First-principles data

formula; symmetry; case; theory; remark; result
Cd2HgZnTe4; P3m1, no. 156; -; r2SCAN; -; "unit-cell parameter a 4.550 angstrom; cell parameter along the c axis 15.01 angstrom"
Ti2Ga; P63/mmc; (10-10) surface, 15.5 Å film; r2SCAN; doubtful: it includes the strain energy of another functional's geometry; surface energy 2.29 J/m^2
TiCrC2; R-3m, no. 166; point defect Fe(Cr), 1-in-7 replacement; PBEsol; -; substitution energy 1.03 eV
PtAgCuIn; Pmmm, no. 47; -; r2SCAN; -; "unit-cell parameter a 3.923 angstrom; b lattice parameter 3.950 angstrom; cell parameter along the c axis 4.162 angstrom"